DFT results

- Mg₂CdZnO₄ (P4̄m2, No. 115), at 4 GPa: evGW0@r²SCAN calculated smallest valence-to-conduction band gap at the same k-point 3.547 eV
- Mo₄CoP (I422, No. 97): HISS electronic DOS in a window of about ±0.2 eV centered on the Fermi energy 0.512 states/eV per atom
- zinc-blende GaAs, +4.5% shear strain between [001] and [110]: r2SCAN lowest optical-branch frequency at the BZ center (negative for an imaginary mode) 257.6 cm^-1
- Sn3S2Se2Te2 (P3m1): rVV10 electronic DOS in a window of about ±0.2 eV centered on the Fermi energy 0.356 states/eV per atom, Voigt–Reuss–Hill shear modulus 11.38 GPa, VRH Young's modulus 30.46 GPa, C11 65.67 GPa, C12 29.39 GPa, C13 20.65 GPa
- Pb2Ge3 (Imma), on the lattice of Sn2Ge3: HISS+SOC calculated Eg 0.0 eV
- Mg2Ti2Au2AgZn (P-4m2): PET-MAD-S 1.6 (machine-learned potential) bulk elastic modulus 100 GPa
- Hf₅Co₃ (P4/mmm, No. 123): r2SCAN lowest optical-branch frequency at the BZ center (negative for an imaginary mode) 49.90 cm^-1
- MgCd2Zn4O7 (Cm), -0.5% biaxial strain in the (001) plane: PBEsol energy difference ΔE with respect to the unstrained lattice 0.393 meV atom⁻¹, mean biaxial stress (tension positive) -1.223 GPa
- HfPt₂Ga (P6₃/mmc, No. 194): r2SCAN (remark: without LO-TO splitting) maximum zone-center phonon frequency (no LO-TO splitting) 223 cm^-1
- Fe₅In (P3̄m1, No. 164): PBEsol mean atomic volume 12 Å³ per atom
- K₂InLiTeSe (I2₁2₁2₁, No. 24): PBEsol (remark: without LO-TO splitting) maximum zone-center phonon frequency (no LO-TO splitting) 314 cm^-1
- InGaAl₄P₆ (P3m1, No. 156), -2% biaxial strain in the (0001) plane: r2SCAN lowest optical-branch frequency at the BZ center (negative for an imaginary mode) 47.35 cm^-1, mean clamped-ion dielectric constant 7.944, static refractive index n(0) averaged over directions 2.818, birefringence (ne − no) 0.054
- MgGeN₂ (Cm, No. 8): r2SCAN static dielectric constant ε0 9
- Ti₂AlN (R3̄m, No. 166): PBEsol mean atomic volume 13 Å³ per atom
- TiVMo₂N₂ (Imm2, No. 44): r²SCAN+SOC mean atomic volume 11 Å³ per atom
- Ba₂AgAs (R3̄m, No. 166): HSE06 enthalpy of formation -0.8 eV per atom